Computed values

Calculations on a substitutional C impurity at the O site adjacent to a substitutional Ge impurity at the Si site in low quartz (SiO₂) (charge 0, spin 1, about C1 symmetry, nucleus: O with 1 Si at 1.60 Å and 1 Ge at 1.74 Å, 2.93 Å from the atom with the most spin) with HSE06 yield a p-projected spin magnetization within the atom's PAW sphere of 0.011 electrons. Calculations on interstitial H in β-Si3N4 (P63/m) (charge 0, spin 1/2, about C3h symmetry, nucleus: N with 3 Si at 1.74 Å, 2.44 Å from the atom with the most spin, mean of 3 alike) with HSE06 (remark: this charge is never the stable one) yield a p-projected spin magnetization within the atom's PAW sphere of 0.030 electrons. With HSE06, we obtain for a substitutional C impurity at the O site adjacent to a substitutional F impurity at the O site in monoclinic HfO₂ (charge 0, spin 1/2, on the O site with 4 Hf at a mean 2.20 Å and the O site with 3 Hf at a mean 2.08 Å, about C1 symmetry, nucleus: O with 3 Hf at 2.04 to 2.16 Å, 2.99 Å from the atom with the most spin) (remark: this charge is never the stable one) a p-projected spin magnetization within the atom's PAW sphere of 0.016 electrons.